Task: estimate the r²SCAN result for the (101) surface of Li2BaSnSe4 in I-42m.
Answer: surface energy per unit area 0.48 J/m^2

Q: What does r2SCAN+rVV10 give for BeAu2O4 in I4_1/amd, #141?
A: The enthalpy of formation is -0.82 eV/atom.

Task: estimate the r²SCAN result for Ba2Bi2O5 in Pnma, #62.
Answer: ρ 6.62 g/cm3, signed distance to the hull of all other phases (positive above) -24 meV per atom and E_coh 4.63 eV/atom

Task: estimate the r²SCAN result for the Ca5YGe3 (0 0 1) surface in Pnma, #62.
Answer: surface energy per unit area 0.61 J/m^2